Simulation summary

In₄PSb₃ (space group I4̄2m) / LAK / average volume per atom: 34.5 Å3/atom